Q: What does PBEsol on HSE06 geometries give for B on Ga's site next to interstitial Ga in wurtzite GaN in P63mc (charge 0, spin 1/2, about Cs symmetry, nucleus: Ga with 4 N at 1.97 to 2.01 Å, 2.5 Å from the atom with the most spin)?
A: The C_Q(⁶⁹Ga) is 10.5 MHz and the atomic spin population (Voronoi partitioning) is 0.016 electrons.

Q: What does PBEsol on HSE06 geometries give for the Zr-Li pair (Zr_Ga–Li_Ga) in β-Ga₂O₃ (charge 0, spin 1/2, on the Ga site with 4 O at a mean 1.84 Å and the Ga site with 6 O at a mean 2.00 Å, about C1 symmetry, nucleus: Ga with 4 O at 1.81 to 1.89 Å, 1.89 Å from the atom with the most spin)?
A: The C_Q(⁶⁹Ga) is -20.4 MHz and the atomic spin population (Voronoi partitioning) is -0.004 electrons.

Task: estimate the HSE result for the Y-Ga pair (Y_Al–Ga_Al) in alpha-Al₂O₃ (charge +1, spin 1/2, about C1 symmetry, nucleus: Ga with 5 O at 1.84 to 2.10 Å, part of the defect, 2.44 Å from the atom with the most spin).
Answer: C_Q(⁶⁹Ga) 26.2 MHz, electric field gradient asymmetry parameter 0.59, atomic spin population (Voronoi partitioning) -0.003 electrons, s-orbital spin population in the atom's PAW sphere -0.003 electrons, net p-electron spin within the atom's projector augmented-wave sphere -0.005 electrons and d-orbital spin population in the atom's PAW sphere 0.003 electrons

Task: estimate the DD-PBE0 on HSE06 geometries result for the N-Ga pair (N_O–Ga_Zr) in m-ZrO₂ (charge +3, spin 1/2, on the O site with 3 Zr at a mean 2.09 Å, about C1 symmetry, nucleus: Ga with 4 O at 1.86 to 1.97 Å and 1 N at 1.94 Å, part of the defect, 1.94 Å from the atom with the most spin).
Answer: C_Q(⁶⁹Ga) 30.4 MHz and atomic spin population (Voronoi partitioning) 0.017 electrons